Crystal, Space group, Method, E_f [eV/atom]
Pb6S3Se2Te, C2/m, PET-MAD-S 1.6 (machine-learned potential), -0.65
GeSiN2O, Cm, DFT (PBEsol), -1.14
GaSc5N6, Cm, TM, -1.39
InPt2Ti2Sb, I-42d, PET-MAD-S 1.6+D3(BJ) (machine-learned potential), -0.85
La3RhAl3Ge2, P-62m, DFT (r2SCAN), -0.85
Ag2Cu2Rh, C2/m, hybrid DFT (HSE06), 0.14
In4TeSeS2, Cm, rVV10, -0.48
InAl3Ba2Se4Te4, Pm, PET-MAD-S 1.6 (machine-learned potential), -1.25